DFT results

hydroxylated α-cristobalite SiO2(101) (single silanols, 4.9 OH/nm²), band of the Si-O stretch of OH bonded to Si (mixed with the motion of the slab's own bonds; 2 modes per cell) at the reacting site after the step O-H* + BCl3 → O-BCl2* + HCl, lateral cell size 1.6 nm² by rev-vdW-DF2 (remark: the product may have lower forms) -> mean length of the stretching bonds 1.635 Å